fluorite-type AuIn2: theory against experiment

Density. Experiment gives 10.3 g/cm³. Calculations give 10.2 g/cm³ with r2SCAN+rVV10, 10.15 g/cm³ with DFT (PBEsol), 9.99 g/cm³ with DFT (r2SCAN), 10.14 g/cm³ with MS2 and 9.468 g/cm³ with DFT (PBE).

Debye temperature. Experiment gives 187 K (CaF2 type, calorimetric, extrapolated to 0 K). Calculations give 65.83 K with CHGNet 0.3.0 (machine-learned potential), 172 K with PBE0, 175 K with hybrid DFT (HSE06), 188 K with r2SCAN0, 178 K with r2SCAN+D3, 173.1 K with DFT (PBEsol), 157.6 K with DFT (PBE), 166 K with revPBE+D3, 173 K with DFT (r2SCAN), 174 K with DFT (LDA), 153 K with RPBE, 144.5 K with PET-MAD-S 1.6 (machine-learned potential), 142 K with BEEF-vdW and 176.9 K with PET-OMat-S (machine-learned potential).

Formation energy. In the lab it is -18 kcal/mol, or -0.26 eV/atom (formation enthalpy, 298.15 K). Calculations give -0.288 eV/atom with PET-MAD-S 1.6 (machine-learned potential), -0.303 eV/atom with B3LYP, -0.272 eV/atom with DFT (LDA), -0.251 eV/atom with DFT (PBEsol), -0.275 eV/atom with hybrid DFT (HSE06), -0.161 eV/atom with revPBE+D3, -0.291 eV/atom with MS2, -0.257 eV/atom with PET-OMat-S (machine-learned potential), -0.213 eV/atom with vdW-DF-cx, -0.287 eV/atom with HSEsol, -0.18 eV/atom with revTPSS, -0.243 eV/atom with DFT (PBE), -0.274 eV/atom with PBE0 and -0.289 eV/atom with HSE06, corrected for spin-orbit coupling.